DFT results

When TiNb4Mo3 (Pmmm) is calculated with r²SCAN, the intrinsic (phonon-limited) resistivity along the easy transport direction at room temperature is 14.19 μΩ-cm.